crystal & symmetry & method & calculated E$_{g}$,dir − E$_{g}$ (G0W0, no excitonic effects) [eV] \\
\hline
ScSbO$_{3}$ & Pmmn & G0W0@r2SCAN & 0.17 \\
clinopyroxene magnesium metagermanate & C2/c & G0W0@r2SCAN & 0.16 \\
magnesium orthovanadate (Mg$_{3}$V$_{2}$O$_{8}$) & Cmce & G0W0@r2SCAN & 0.00 \\
ordered In$_{0.25}$Ga$_{0.75}$N & Cm & G0W0@r2SCAN & 0.00 \\
zinc-blende beryllium oxide & - & G0W0@r2SCAN & 0.95 \\
rankinite (tricalcium disilicate) & - & G0W0@r2SCAN & 0.00 \\
ZrNF & P21/c & G0W0@r2SCAN & 0.47 \\
zirconium tungstate (ZrW$_{2}$O$_{8}$) & C2/c & G0W0@r2SCAN & 0.02 \\
cubic perovskite strontium titanate & - & G0W0@r2SCAN & 0.41 \\
Sn3F8 & P21/c & G0W0@r2SCAN & 0.19 \\
potassium dimolybdate (K$_{2}$Mo$_{2}$O$_{7}$) & P$\bar{1}$ & G0W0@r2SCAN & 0.00 \\
Ba2TiSe4 & P21/m & G0W0@r2SCAN & 0.00 \\
Sr2Hf7O16 & R-3 & G0W0@r2SCAN & 0.21 \\
Li$_{6}$Zr$_{2}$O$_{7}$ & C2/c & G0W0@r2SCAN & 0.05 \\
Na2Ti3O7 & P21/m & G0W0@r2SCAN & 0.04 \\
Hg(C$_{5}$H$_{3}$N$_{6}$)$_{2}$·2H$_{2}$O & P2$_{1}$/c & G0W0@r2SCAN & 0.10 \\
pseudobrookite-type magnesium dititanate & - & G0W0@r2SCAN & 0.05 \\
Sc$_{3}$InS$_{6}$ & R3 & G0W0@r2SCAN & 0.38 \\
MoAs2O7 & P21/c & G0W0@r2SCAN & 0.40 \\
Y$_{3}$AlO$_{6}$ & Cmc2$_{1}$ & G0W0@r2SCAN & 0.14 \\